First-principles data

At the r2SCAN level, Mg on Si's site next to Ti on Si's site in beta-Si3N4 (P63/m) (charge -2) shows a Bader charge of N (one atom 1.0 Å from the defect's centre) of -1.87 e, a Bader charge of N (one atom 2.2 Å from the defect's centre) of -2.12 e, a Bader charge of N (one atom 2.4 Å from the defect's centre) of -2.29 e, a Bader charge of Si (one atom 2.6 Å from the defect's centre) of 3.09 e, a Bader charge of Si (one atom 2.7 Å from the defect's centre) of 3.08 e and a Bader charge of N (one atom 2.7 Å from the defect's centre) of -2.08 e.
At the r2SCAN on r2SCAN+rVV10 geometries level, an N atom (in a molecule with no bond to the surface; bonded to H and 2 C; accepting an H bond from O) of intact adsorbed HNEt2 on SiO2 (amorphous, 4.1 surface OH per nm²) (at a coverage of 0.69/nm²) (remark: one small patch, and a learned potential made the glass; the surface is metastable, as it has a lower form; at best metastable, as a reacted form is lower) shows a Bader charge of N (ground state) of -1.16 e, a Bader charge of N (with the core hole, counting its charge) of -1.15 e and an adsorbate's gain of Bader electrons with the core hole (which overstates the charge transfer) of 0.13.
At the r2SCAN on r2SCAN+rVV10 geometries level, a surface N atom (bonded to 2 Al, and to C of the adsorbate; 0.1 Å above the adsorbate-free surface's top heavy atom) beside intact adsorbed Mo(CO)6 on AlN(10-10) (clean surface) (at a coverage of 1.08/nm²) (remark: a bond of the surface opens) shows a Bader charge of N (ground state) of -1.92 e and a Bader charge of N (with the core hole, counting its charge) of -1.54 e.
At the r2SCAN on r2SCAN+rVV10 geometries level, an N atom (bonded to 2 C and Hf, and to Ru of the surface; one of 3 alike) of intact adsorbed Hf(NEt2)4 on bare Ru(0001) (coverage 0.63 per nm²) shows a Bader charge of N (ground state) of -1.21 e, a Bader charge of N (with the core hole, counting its charge) of -1.19 e, an adsorbate's gain of Bader electrons with the core hole (which overstates the charge transfer) of 0.64 and a range of the initial-state N 1s shifts over the like atoms (highest less lowest) of 0.08 eV.
According to r2SCAN, the F_N-Zn_Ga associate in alpha-GaN (defect charge of -1) has a Bader charge of N (one atom 3.7 Å from the defect's centre) of -1.62 e, a Bader charge of Ga (one atom 3.9 Å from the defect's centre) of 1.61 e, a Bader charge of Ga (one atom 4.0 Å from the defect's centre) of 1.61 e, a Bader charge of N (one atom 4.1 Å from the defect's centre) of -1.62 e and a Bader charge of Ga (one atom 4.2 Å from the defect's centre) of 1.61 e.
At the r2SCAN level, N trapped at a vacancy of Si in NiSi2 (Fm-3m) (N coordination: 3 Si + 1 Ni) shows a Bader charge of N of -2.18 e and a Bader volume of N of 12.8 Å³.
At the r2SCAN on r2SCAN+rVV10 geometries level, an N atom (in C2H6N; bonded to 2 C, and to 2 Ni of the surface) of the adsorbed product of the step Ti(NMe2)4 → Ti(NMe2)3* + NMe2* on pristine Ni(111) (at a coverage of 1.20/nm²) (remark: the product may have lower forms) shows a Bader charge of N (ground state) of -1.11 e, a Bader charge of N (with the core hole, counting its charge) of -1.15 e and an adsorbate's gain of Bader electrons with the core hole (which overstates the charge transfer) of 0.70.
According to r2SCAN, an N atom (bonded to 6 Ti at 2.09 to 2.24 Å; 2.9 Å from the defect's centre; 4.4 Å into the electrode from the electrode's other outer plane) at O on N's site (4.4 Å into the electrode from the electrode's outer plane) in a stack of monoclinic HfO2(010) between TiN(001) electrodes with 7.5 more O per nm² (remark: one small model of the interface) has a Bader charge of N (ground state) of -1.80 e.